Simulation summary

[rev-vdW-DF2 on r2SCAN+rVV10 geometries] one Si atom on free-standing monolayer h-BN, four-atom hole around one B (that B and its three neighbours removed) (remark: r2SCAN+rVV10 missed the one such barrier measured; bonds of the sheet break open; only between two bound sites, not for getting free; leaving the opening costs more; partly strain, at r2SCAN+rVV10's lattice constant): Ea for sheet penetration from the landing site = 1.54 eV
[r2SCAN+rVV10] one H atom on free-standing single-layer 1H-MoS2 with an opposite-face S divacancy of minimal separation (remark: r2SCAN+rVV10 missed the one such barrier measured; only between two bound sites, not for getting free; leaving the opening costs more): Ea for sheet penetration from the landing site = 0.35 eV
[rev-vdW-DF2 on r2SCAN+rVV10 geometries] one Sr atom on free-standing monolayer 1H-MoS2 with Re in place of one Mo (remark: not checked against measurements): barrier to cross the sheet from its landing position = 7.44 eV
[r2SCAN+rVV10] one Sc atom on free-standing monolayer 1H-MoTe2 with two Te vacancies, one in each face and as close as they can be (remark: not checked against measurements; a trap on the path costs more to leave; leaving the opening costs more): barrier to cross the sheet from its landing position = 0.84 eV
[r2SCAN+rVV10] lone V adatom on a suspended 1T-PtSe2 sheet, one layer thick, with a single Pt vacancy (remark: not checked against measurements; the top is a crossing of two electronic states; a trap on the path costs more to leave; from below, a trap on the path costs more to leave; assumes that the spin changes freely; leaving the opening costs more): out-of-plane diffusion barrier across the sheet from the top side, from the landing site = 0.12 eV, energy barrier for penetration through the sheet from below, measured from the landing site = 1.65 eV
[r2SCAN+rVV10] one S atom on free-standing graphene with a four-atom hole (one C and its three neighbours) (remark: r2SCAN+rVV10 missed the one such barrier measured; bonds of the sheet break open; only between two bound sites, not for getting free; leaving the opening costs more): Ea for sheet penetration from the landing site = 0.06 eV
[HSE06+rVV10 on r2SCAN+rVV10 geometries] single Fe atom on freestanding 1T-HfS2 monolayer with two S vacancies at nearest sites on opposite faces (remark: not checked against measurements): barrier to cross the sheet from its landing position = 1.68 eV
[RPBE on r2SCAN+rVV10 geometries] one Cs atom on free-standing monolayer 1H-WS2 with a vacancy of one W and three of its S neighbours (cut from the upper face) (remark: not checked against measurements): out-of-plane diffusion barrier across the sheet from the top side, from the landing site = 5.47 eV, energy barrier for penetration through the sheet from below, measured from the landing site = 5.48 eV
[rev-vdW-DF2 on r2SCAN+rVV10 geometries] single Sr atom on freestanding 1T-PtSe2 monolayer with one Se vacancy in the top Se layer (remark: not checked against measurements): out-of-plane diffusion barrier across the sheet from the top side, from the landing site = 2.35 eV, energy barrier for penetration through the sheet from below, measured from the landing site = 1.80 eV
[rev-vdW-DF2 on r2SCAN+rVV10 geometries] one P atom on free-standing monolayer 1H-MoS2 with two S vacancies, one in each face and as close as they can be (remark: r2SCAN+rVV10 missed the one such barrier measured; bonds of the sheet break open; only between two bound sites, not for getting free; leaving the opening costs more; partly strain, at r2SCAN+rVV10's lattice constant): Ea for sheet penetration from the landing site = 2.14 eV
[HSE06+rVV10 on r2SCAN+rVV10 geometries] Re single atom on free-standing 1L 1T-PtSe2 with one V_Pt (remark: not checked against measurements; the top is a crossing of two electronic states; a trap on the path costs more to leave; from below, a trap on the path costs more to leave): out-of-plane diffusion barrier across the sheet from the top side, from the landing site = 0.17 eV, energy barrier for penetration through the sheet from below, measured from the landing site = 4.52 eV
[HSE06+rVV10 on r2SCAN+rVV10 geometries] Na single atom on free-standing 1L 1H-MoS2 with an opposite-face S divacancy at minimum separation, at 4% biaxial tensile strain (remark: not checked against measurements; the highest hop lies on one face, not in the crossing): barrier to cross the sheet from its landing position = 1.69 eV
[HSE06+rVV10 on r2SCAN+rVV10 geometries] single Sr atom on freestanding 1T-HfSe2 monolayer with two Se vacancies at nearest sites on opposite faces (remark: not checked against measurements; the empty opening is metastable): barrier to cross the sheet from its landing position = 1.62 eV, permeation barrier across the sheet, referenced to the lowest-energy site = 1.65 eV
[HSE06-D3(BJ) on r2SCAN+rVV10 geometries] one Si atom on free-standing graphene with a six-atom hole (one ring) whose 6 rim atoms are replaced by O (remark: r2SCAN+rVV10 missed the one such barrier measured; bonds of the sheet break open; assumes that the spin changes freely; partly strain, at r2SCAN+rVV10's lattice constant): Ea for sheet penetration from the landing site = 2.84 eV, penetration barrier relative to the lowest-energy binding site = 2.90 eV
[rev-vdW-DF2 on r2SCAN+rVV10 geometries] single F atom on free-standing nanoporous graphene (one hexagon of six C atoms removed, 6 pore-edge atoms substituted by N) (remark: r2SCAN+rVV10 missed the one such barrier measured; partly strain, at r2SCAN+rVV10's lattice constant): Ea for sheet penetration from the landing site = 0.75 eV, transition-state energy for permeation relative to the free atom = -1.10 eV, energy of the penetration transition state referenced to ½ F2 = 0.07 eV, penetration TS energy referenced to an adatom on the defect-free sheet = 0.79 eV